Computed values

1. AlRh2Mn [Fm-3m], (110)-oriented surface, 8.4 Å slab: PBEsol+DMFT calculated band gap Eg 0.00 eV
2. Cu3NiCo3 [I4mm], (100)-oriented surface, 5.0 Å slab: r²SCAN magnetic moment 0.95 μB per atom
3. SnCuCa [P4/nmm], (100)-oriented surface, 6.7 Å slab: r²SCAN electron work function 3.59 eV
4. AlGaIr2Ca2 [C2/c], Ru_Ir, 1/8 substitution: optB88-vdW average DOS within approximately ±0.4 eV of the Fermi level 0.419 states/eV per atom